Calculated properties

r²SCAN+rVV10 gives Ag2CoSn intermetallic (space group Pm) (FM) (remark: doubtful: it includes the strain energy of another functional's geometry) a heat of formation of 0.2 eV atom⁻¹.

PBE predicts that Zr2Cd intermetallic (space group I4/mmm) has a heat of formation of -0.1 eV atom⁻¹.

PBEsol predicts that ZrAl2Sn (space group Pmm2) has a heat of formation of -0.2 eV atom⁻¹.

PBE predicts that Zr4AlN3 (space group P63/mmc) has a heat of formation of -1.5 eV atom⁻¹.

SevenNet-0 (machine-learned potential) gives ThCu2H2 (thorium copper hydride) (space group P6/mmm) a heat of formation of -0.3 eV atom⁻¹.

PBEsol predicts that SnSb (tin antimonide) (space group P6/mmm) has a heat of formation of 0.0 eV atom⁻¹.

MACE-MPA-0 (machine-learned potential) gives TiTaMoAl9 intermetallic (space group Fmm2) a heat of formation of -0.3 eV atom⁻¹.

PBEsol predicts that GeSi2O6 (space group C222) (remark: doubtful: it includes the strain energy of another functional's geometry) has a heat of formation of -2.3 eV atom⁻¹.

RPBE predicts that InGa intermetallic (space group Pm-3m) has a heat of formation of 0.0 eV atom⁻¹.

PBE predicts that Ho2Ni15Ge2 (holmium nickel germanide) (space group R-3m) has a heat of formation of -0.2 eV atom⁻¹.

LDA predicts that NiSnV2O8 (nickel tin vanadium oxide) (space group C2/m) (remark: doubtful: it includes the strain energy of another functional's geometry) has a heat of formation of -2.1 eV atom⁻¹.

PET-MAD-S 1.6 (machine-learned potential) predicts that TlSe-type InGaTe2 (space group I4/mcm) (remark: doubtful: it includes the strain energy of another functional's geometry) has a heat of formation of -0.4 eV atom⁻¹.